Simulation summary

Within SevenNet-l3i5 (machine-learned potential), tetragonal TaLaMg2O6 in #123 (remark: without LO-TO splitting) is found to have a highest phonon wavenumber at q = 0 (without LO–TO splitting) of 778 cm^-1.
orthorhombic Ag2CsI3 in #63 was studied in DFT-PBEsol (remark: without LO-TO splitting), where its highest phonon wavenumber at q = 0 (without LO–TO splitting) equals 153 cm^-1.
vacancy-ordered double perovskite cesium titanium(IV) chloride was studied in DFT-PBE (remark: without LO-TO splitting), where its highest phonon wavenumber at q = 0 (without LO–TO splitting) equals 314 cm^-1.
Measurements on unstrained NbC (Fm-3m) find a zone-centre TO phonon of 17 THz (zone-centre optical mode, TO and LO not distinguished). Within PET-OMat-S (machine-learned potential), rocksalt niobium(IV) carbide (+1.5% biaxial strain in the (001) plane) (remark: without LO-TO splitting) is found to have a highest phonon wavenumber at q = 0 (without LO–TO splitting) of 497 cm^-1.